DFT results

Calculations on interstitial H in Li8Ta2O9 (P-1) with HSE06 yield an E(+/-) - E_VBM of 3.56 eV and an E_CBM - E(+/-) of 2.01 eV. With r²SCAN+rVV10 with HSE06 band edges, we obtain for a Se-site vacancy in Cu2MoSe4 (P-42m) an E(+/0) - E_VBM of 0.22 eV and an E_CBM - E(+/0) of 1.13 eV. Calculations on H at an interstitial site in CdZnSe2 (I-42d) with DD-RSH-CAM yield an E(+/-) - E_VBM of 2.02 eV and an E_CBM - E(+/-) of 0.43 eV. With r²SCAN with HSE06 band edges, we obtain for a F substitutional on O in Y2MoO3(SeO3)3 (P-1) (site 2i at 0.08 0.6 0.38) an E(+/0) - E_VBM of 3.01 eV, an E_CBM - E(+/0) of 1.17 eV, an E(0/-) - E_VBM of 3.37 eV and an E_CBM - E(0/-) of 0.81 eV. Calculations on Cu at an interstitial site paired with a Sn substitutional on Hf in monoclinic HfO2 with PBE0 yield an E(3+/2+) - E_VBM of 0.98 eV, an E(2+/+) - E_VBM of 2.80 eV and an E(+/-) - E_VBM of 4.53 eV. Calculations on N on O's site next to interstitial H in monoclinic ZrO2 (P21/c) with r²SCAN (remark: N_O–H_i(+5) may not be converged) yield an E(5+/2+) - E_VBM of 0.46 eV. Calculations on a Te self-interstitial in Cd7ZnTe8 (F-43m) with r²SCAN+rVV10 with HSE06 band edges yield an E(+/0) - E_VBM of 0.31 eV and an E_CBM - E(+/0) of 1.29 eV. With HSE06, we obtain for a Ba-site vacancy in BaTi4O9 (Pmmn) an E(4+/3+) - E_VBM of 0.44 eV, an E_CBM - E(4+/3+) of 4.03 eV, an E(3+/2+) - E_VBM of 0.82 eV and an E_CBM - E(3+/2+) of 3.65 eV. Calculations on H at an interstitial site in In7AlAs8 (F-43m) with DD-RSH-CAM yield an E(+/0) - E_VBM of 0.78 eV and an E_CBM - E(+/0) of 0.00 eV. Calculations on Hf on Si's site next to O on N's site in β-Si3N4 (P63/m) with PBE0 (remark: the host may rearrange around Hf_Si–O_N(-1)) yield an E(+/-) - E_VBM of 4.19 eV and an E(-/3-) - E_VBM of 4.80 eV. With r²SCAN with HSE06 band edges, we obtain for a Sr antisite on the Zn site in SrZn2(AsO4)2 (P21/c) (site 4e at 0.43 0.07 0.72) an E(+/0) - E_VBM of 1.16 eV and an E_CBM - E(+/0) of 3.92 eV. Calculations on a vanadium substitutional on Mg in rock-salt MgS (Fm-3m) with r²SCAN with HSE06 band edges yield an E(2+/+) - E_VBM of 0.41 eV, an E_CBM - E(2+/+) of 3.39 eV, an E(+/0) - E_VBM of 1.45 eV and an E_CBM - E(+/0) of 2.35 eV.